TaMnCo$_2$ (space group No. 225) was studied in r²SCAN, where its V/N equals 13 Å³ per atom.